Computed values

BaPd6Ge4 in P-6m2, neutral interstitial germanium (Ge_i), 33 atoms per supercell by optB88-vdW => density of states within about 0.4 eV of the Fermi level 0.420 states/eV per atom
Ca2TiPd3Sb4 in P-4m2 by r2SCAN => density of states within about 0.4 eV of the Fermi level 0.387 states/eV per atom, spin polarisation near the Fermi level 23.51 %, largest spin moment on one atom 0.573 μB
1T-TiTe2, tin-on-tellurium substitution (Sn_Te), 1 in every 18 substituted by HSEsol => density of states within about 0.4 eV of the Fermi level 0.365 states/eV per atom
W3VS4Se4 in Cm, neutral missing tungsten atom (Va_W) (site 1 of 3), 24 atoms per supercell by r2SCAN+D3(BJ) => density of states within about 0.4 eV of the Fermi level 0.403 states/eV per atom
Hf2Zr2Pt3Au in I4mm by PBEsol => density of states within about 0.4 eV of the Fermi level 0.835 states/eV per atom, shear modulus (Hill average) 61.90 GPa, Young's modulus (Hill average) 163.5 GPa, highest zone-centre vibration of the computed cell 201.0 cm⁻¹, energy of mixing from HfZrAu2 and HfZrPt2 in the P4mm structure 7.940 meV/atom, Poisson's ratio (Hill average) 0.320
Y3Ag2Al7 in C2/m by MS1 => density of states within about 0.4 eV of the Fermi level 0.342 states/eV per atom
Ta3V2C5 in C2/m, boron-on-carbon substitution (B_C) (next to 3 Ta and 3 V), 1 in every 15 substituted by r2SCAN => density of states within about 0.4 eV of the Fermi level 0.360 states/eV per atom
L21 HfNi2Al, neutral missing aluminum atom (v_Al), 32 atoms per supercell by HSE06 => density of states within about 0.4 eV of the Fermi level 0.467 states/eV per atom